O-vacancy complex with 2 N in place of 2 neighboring O, near the interface between amorphous ZrO2 and the amorphous Al2O3 beneath it, 0.1 Å into the a-Al2O3 from interface 1; TASK (remark: one site in one model; a metastable level in HSE06; involves a charge at which two N have bonded as N2 or its anion; a nearby site is lower; a lower state of another sort isn't counted; includes a wider rearrangement of the stack; the same calculation in HSE06 missed its lab check); thermodynamic transition level ε(+5/+4) relative to the valence band maximum of amorphous ZrO2 1.79 eV